First-principles data

uncharged 180° domain wall in an SnS-type monolayer of Sn2SeTe (Sn and Se above, Sn and Te below), started on a row with an upper metal, two walls per 10 cells | r2SCAN+rVV10 (remark: not checked against measurements; the wall may be at a saddle, and functionals differ widely) | wall line energy γDW (negative values indicate a preference for stripes) 43.84 meV/Å | DW thickness via the steepest gradient between neighbouring rows 9.1 Å | ratio of the peak polar displacement between domain walls to that of the monodomain layer 0.98
charge-neutral 180° domain wall in single-layer PbGeS2 of the SnS type, Ge and S above and Pb and S below, started on a row with an upper metal, two walls per 6 cells | DFT (PBEsol) (remark: not checked against measurements; the wall may be at a saddle, and functionals differ widely) | wall line energy γDW (negative values indicate a preference for stripes) 45.76 meV/Å | ratio of the peak polar displacement between domain walls to that of the monodomain layer 1.14
an uncharged 180° domain wall in a CuInP2S6-type monolayer of CuScP2Se6, started between two rows of mobile ions, two walls per 2 cells | r2SCAN+rVV10 (remark: not checked against measurements; the wall may be at a saddle, and functionals differ widely) | wall line energy γDW (negative values indicate a preference for stripes) -9.86 meV/Å | ratio of the peak polar displacement between domain walls to that of the monodomain layer 1.09
1L GeSe (SnS-type) with a neutral 180° domain wall, at +4% strain along the armchair axis with the other axis held, started between two rows, two walls per 10 cells | DFT-LDA (remark: not checked against measurements; the wall may be at a saddle, and functionals differ widely) | wall line energy γDW (negative values indicate a preference for stripes) 61.58 meV/Å | DW thickness via the steepest gradient between neighbouring rows 6.6 Å | ratio of the peak polar displacement between domain walls to that of the monodomain layer 0.97
charge-neutral 180° domain wall in single-layer PbGeTe2 of the SnS type, Ge and Te above and Pb and Te below, started between two rows, two walls per 10 cells | DFT (PBEsol) (remark: not checked against measurements; the wall may be at a saddle, and functionals differ widely) | wall line energy γDW (negative values indicate a preference for stripes) 27.76 meV/Å | DW thickness via the steepest gradient between neighbouring rows 6.5 Å | ratio of the peak polar displacement between domain walls to that of the monodomain layer 0.99
uncharged 180° domain wall in an NbOI2-type monolayer of NbOFCl (F above, Cl below), started between two pairs of chains, two walls per 2 cells | DFT (PBEsol) (remark: not checked against measurements; the wall may be at a saddle, and functionals differ widely) | wall line energy γDW (negative values indicate a preference for stripes) -0.27 meV/Å | ratio of the peak polar displacement between domain walls to that of the monodomain layer 1.03
uncharged 180° domain wall in a CuInP2S6-type monolayer of CuGaP2S6, started between two rows of mobile ions, two walls per 4 cells | r2SCAN+rVV10 (remark: not checked against measurements; the wall may be at a saddle, and functionals differ widely) | wall line energy γDW (negative values indicate a preference for stripes) -9.82 meV/Å | DW thickness via the steepest gradient between neighbouring rows 5.1 Å | ratio of the peak polar displacement between domain walls to that of the monodomain layer 1.01